## amorphous InGaZnO₄ cooled from the melt at 3 K/ps, Zn atom (bonded to 5 O; 2.61 Å from the defect) at interstitial H (charge -1; as a hydroxyl; nearest metals Ga at 2.2 Å, In at 2.5 Å, Zn at 2.6 Å, Ga at 2.7 Å and Ga at 2.8 Å)
r²SCAN results
remark: not checked against measurements; a learned potential made the glass; it may ionize in a larger cell; metals trap two of the electrons, and in HSE06 such forms are almost never as stable as charge +1; includes a lasting rearrangement of the glass; without the cell's charged background, about 0.2 eV higher per unit of positive charge; with the core hole its sign may differ
initial-state Zn 1s binding-energy shift (relative to its element's mean in the defect-free film): -0.27 eV
initial-state Zn 1s binding-energy shift (relative to the same atom without the defect): -0.01 eV